Mg4ZnO5 [I4/mmm], at 3 GPa | DD-r2SCANH | computed direct gap Eg,dir: 7.233 eV